Computed values

When Pd4CuAu3 (I4/mmm) is calculated with r²SCAN, the absorption of a small sphere in water (400 to 700 nm) is 20 μm²/μm³ and the absorption of a small sphere in water (700 to 1350 nm) is 4.9 μm²/μm³. We ran r²SCAN on MnAl2 (Pnma) and found that its absorption of a small sphere in water (400 to 700 nm) is 11 μm²/μm³ and its absorption of a small sphere in water (700 to 1350 nm) is 4.1 μm²/μm³. When CaY2ZrN4 (P2/m) is calculated with r²SCAN, the absorption of a small sphere in water (400 to 700 nm) is 10 μm²/μm³ and the absorption of a small sphere in water (700 to 1350 nm) is 3.4 μm²/μm³. We ran r²SCAN on YSnSi (Cmcm) and found that its absorption of a small sphere in water (400 to 700 nm) is 16 μm²/μm³ and its absorption of a small sphere in water (700 to 1350 nm) is 5.7 μm²/μm³. When ZrV6Sn6 (P6/mmm) is calculated with r²SCAN, the absorption of a small sphere in water (400 to 700 nm) is 13 μm²/μm³ and the absorption of a small sphere in water (700 to 1350 nm) is 4.9 μm²/μm³. We ran r²SCAN on Ca3PdSi3 (C2/m) and found that its absorption of a small sphere in water (400 to 700 nm) is 14 μm²/μm³ and its absorption of a small sphere in water (700 to 1350 nm) is 8.7 μm²/μm³. We ran r²SCAN on YMg3Pt2 (Pmc2_1) and found that its absorption of a small sphere in water (400 to 700 nm) is 22 μm²/μm³ and its absorption of a small sphere in water (700 to 1350 nm) is 4.8 μm²/μm³. When Sr2RhTiO6 (Fm-3m) is calculated with r²SCAN, the absorption of a small sphere in water (400 to 700 nm) is 3.6 μm²/μm³ and the absorption of a small sphere in water (700 to 1350 nm) is 1.3 μm²/μm³. When Y3PtAl3Si2 (P-62m) is calculated with r²SCAN, the absorption of a small sphere in water (400 to 700 nm) is 10 μm²/μm³ and the absorption of a small sphere in water (700 to 1350 nm) is 4.1 μm²/μm³. We ran r²SCAN on Sc3OsAl3Si2 (P-62m) and found that its absorption of a small sphere in water (400 to 700 nm) is 9.8 μm²/μm³ and its absorption of a small sphere in water (700 to 1350 nm) is 3.9 μm²/μm³. When CaPdZn2Ga (Imm2) is calculated with r²SCAN, the absorption of a small sphere in water (400 to 700 nm) is 31 μm²/μm³ and the absorption of a small sphere in water (700 to 1350 nm) is 3.6 μm²/μm³. We ran r²SCAN on ZrW6Mo5 (Immm) and found that its absorption of a small sphere in water (400 to 700 nm) is 10 μm²/μm³ and its absorption of a small sphere in water (700 to 1350 nm) is 4.1 μm²/μm³. We ran r²SCAN on Sc4SiSe3 (I4/mmm) and found that its absorption of a small sphere in water (400 to 700 nm) is 17 μm²/μm³ and its absorption of a small sphere in water (700 to 1350 nm) is 14 μm²/μm³. When Mg14GaSb (Amm2) is calculated with r²SCAN, the absorption of a small sphere in water (400 to 700 nm) is 6.3 μm²/μm³ and the absorption of a small sphere in water (700 to 1350 nm) is 1.4 μm²/μm³. We ran r²SCAN on Sr3Al2Ge2 (Immm) and found that its absorption of a small sphere in water (400 to 700 nm) is 12 μm²/μm³ and its absorption of a small sphere in water (700 to 1350 nm) is 3.8 μm²/μm³. We ran r²SCAN on La3Ru4P4 (Immm) and found that its absorption of a small sphere in water (400 to 700 nm) is 14 μm²/μm³ and its absorption of a small sphere in water (700 to 1350 nm) is 5.2 μm²/μm³. When orthorhombic Ag3Sn is calculated with r²SCAN, the absorption of a small sphere in water (400 to 700 nm) is 13 μm²/μm³ and the absorption of a small sphere in water (700 to 1350 nm) is 5.2 μm²/μm³. When Sr2Ag2BiSb (P-6m2) is calculated with r²SCAN+rVV10, the absorption of a small sphere in water (400 to 700 nm) is 11 μm²/μm³ and the absorption of a small sphere in water (700 to 1350 nm) is 1.4 μm²/μm³. When Sc2MgAu2 (P4/mbm) is calculated with r²SCAN, the absorption of a small sphere in water (400 to 700 nm) is 25 μm²/μm³ and the absorption of a small sphere in water (700 to 1350 nm) is 5.7 μm²/μm³. When Sc2MgPt4Al (P4/mmm) is calculated with r²SCAN, the absorption of a small sphere in water (400 to 700 nm) is 29 μm²/μm³ and the absorption of a small sphere in water (700 to 1350 nm) is 2.6 μm²/μm³. We ran r²SCAN on CuAg5Au2 (Pbam) and found that its absorption of a small sphere in water (400 to 700 nm) is 41 μm²/μm³ and its absorption of a small sphere in water (700 to 1350 nm) is 0.64 μm²/μm³. When CaMg4Ge3 (P4/mmm) is calculated with r²SCAN, the absorption of a small sphere in water (400 to 700 nm) is 7.3 μm²/μm³ and the absorption of a small sphere in water (700 to 1350 nm) is 1.4 μm²/μm³. When YHf3Rh4 (R-3m) is calculated with r²SCAN, the absorption of a small sphere in water (400 to 700 nm) is 18 μm²/μm³ and the absorption of a small sphere in water (700 to 1350 nm) is 5.3 μm²/μm³. When Hf2VCo3 (R-3m) is calculated with r²SCAN, the absorption of a small sphere in water (400 to 700 nm) is 9.5 μm²/μm³ and the absorption of a small sphere in water (700 to 1350 nm) is 3.7 μm²/μm³.